First-principles data

amorphous In-Ga-Zn-O (In:Ga:Zn = 2:1:2), Zn atom (bonded to 4 O at 1.92 to 2.03 Å), defect-free, quenched sample 1 by DFT-r2SCAN (remark: such values missed their lab check; a learned potential made the glass) → ⁶⁷Zn NQCC (C_Q) -19.7 MHz, asymmetry ηQ of the quadrupole coupling tensor 0.79
the reaction cyclo[CCH2CHCHCHCH2CH2CH]* → cyclo[CCHCH2CH2CHCHCHCH]* + H* on Si-terminated IrSi(011) (axes b < a < c) by rev-vdW-DF2 (remark: this method missed its lab check) → transition-state energy relative to the adsorbed reactant 0.58 eV
clean Mo(110) surface versus an a-SiO2 surface with 4.1 OH groups per nm², initial uptake of bis(ethylbenzene)molybdenum after the inhibitor acetylacetone (enol) (100 Pa; a full layer wherever it stays), precursor at 10 Pa by transition-state theory on r2SCAN+rVV10 (no better than guessing on published processes) (remark: this method missed its lab check on sticking probabilities; first steps on ideal surfaces, not a film's selectivity; one patch of a glass that a learned potential made; the limits are for a further step that takes 1 s or no time; the slab has a lower form; this approach missed its lab check on selectivity; uptake on Mo(110) is rough; uptake on SiO2 is rough) → lower limit of the common logarithm of the Mo(110)-to-SiO2 uptake-rate ratio at 150 °C -16.0, lower limit of the common logarithm of the Mo(110)-to-SiO2 uptake-rate ratio at 250 °C -12.3, lower limit of the common logarithm of the Mo(110)-to-SiO2 uptake-rate ratio at 350 °C -9.8, log10(uptake rate on Mo(110) / uptake rate on SiO2) at 150 °C, upper limit -14.5, log10(uptake rate on Mo(110) / uptake rate on SiO2) at 250 °C, upper limit -8.5, log10(uptake rate on Mo(110) / uptake rate on SiO2) at 350 °C, upper limit -4.4
gaseous Si(OH)2(OMe), name: dihydroxo(methoxo)silicon by binary-encounter-Bethe (BEB) theory on Hartree-Fock orbitals with an ωB97M-V threshold (remark: not checked against measurements) → σ_ion (total, electron impact, 8 eV) 0.0147 Å², σ_ion (total, electron impact, 10 eV) 0.255 Å², σ_ion (total, electron impact, 12 eV) 0.476 Å², σ_ion (total, electron impact, 15 eV) 1.03 Å², σ_ion (total, electron impact, 20 eV) 2.81 Å², σ_ion (total, electron impact, 30 eV) 6.06 Å²
c-In2O3, O_i-H_i pair, charge -1, C3 symmetry, local vibrational mode: the 4th highest of 5, mostly of atoms other than the defect's H and O by DFT-r2SCAN (remark: its lab check passed, but had no case like this) → ν_harm 705 cm-1
Q³ α-cristobalite SiO2(101) surface (4.9 SiOH nm⁻²), band of the O-H stretch of OH bonded to Hf (the lower in wavenumber of 2 such; one mode per cell) at the reacting site after the step Hf-O-H* + SiH3(NiPr2) → Hf-O-SiH3* + HNiPr2 (earlier: HfCl4 binds at O-H and loses Cl as HCl, then H2O replaces the grafted group's Cl with OH, releasing HCl (three times)), 1.6 nm² cell by DFT-PBEsol (remark: the product may have lower forms) → average length of the bonds undergoing the stretching vibration 0.972 Å
gaseous BMe(SMe), name: (methanethiolato)(methyl)boron by ωB97M-V//ωB97X-D3(BJ) (remark: not checked against measurements) → AEA 0.52 eV
gas-phase ion-pair formation e⁻ + RhCp(CO)(py) → Rh(CO)(py)⁺ + Cp⁻ + e⁻, py: pyridine by PBE0-D3(BJ)//ωB97X-D3(BJ) (remark: not checked against measurements; a ground state's spin is unsure) → Eth (thermochemical, 0 K) 7.71 eV
rutile TiO2 in P42/mnm, interstitial H next to interstitial H, charge +1, spin 1/2, about C1 symmetry, nucleus: Ti with 6 O at 1.87 to 2.03 Å, 2.87 Å from the atom with the most spin by PBEsol on HSE06 geometries (remark: not checked against measurements; this charge is never the stable one) → ⁴⁷Ti QCC 17.5 MHz
amorphous phase of InGaZnO4 (3 K/ps quench), Ga atom (bonded to 4 O; 2.65 Å from the defect) at interstitial H (charge -1; as H on metal; nearest metals Ga at 1.7 Å, Zn at 1.9 Å, Ga at 2.4 Å, Ga at 2.6 Å and Ga at 3.2 Å) by DFT-r2SCAN (remark: not checked against measurements; a learned potential made the glass; usually not the lowest form at this charge; without the cell's charged background, about 0.2 eV higher per unit of positive charge; with the core hole its sign may differ) → initial-state gallium 1s core-electron binding energy minus its mean value in the film without defects 0.18 eV, ΔEB(Ga 1s, initial state) with respect to the same site in the defect-free cell -0.05 eV
reaction SbI2(g) + e⁻ → SbI⁺(g) + I⁻(g) + e⁻ by B2GP-PLYP-D3(BJ)//ωB97X-D3(BJ) (remark: not checked against measurements) → Eth (thermochemical, 0 K) 7.08 eV
aqueous half-reaction [WO(OH)2(H2O)3]²⁺ + e⁻ ⇌ [WO(OH)2(H2O)3]⁺ by ωB97M-V/SMD//B3LYP-D4 with no outer waters and a literature proton hydration energy (remark: this method missed its lab check; the method's mean absolute error on like measurements is 0.49 V) → standard reduction potential on the SHE scale 0.64 V